DFT results

At the r2SCAN level, Si at the coincidence interface of Ir(111) with N-terminated WC-type TaN(0001) (most stable site, one solute atom per 1.02 nm², matched at 16:13 surface cells, rotated by 13.9°, TaN strained by 2.7% and 2.7%) (remark: an idealized interface, with no sites tried inside the TaN) shows a shortest Si–N interatomic distance involving the solute of 1.77 angstrom, a shortest Si–Ir interatomic distance involving the solute of 2.37 angstrom, a Bader charge of solute Si of 1.91 e and a V<sub>Voronoi</sub> of the Si solute of 14.4 Å^3.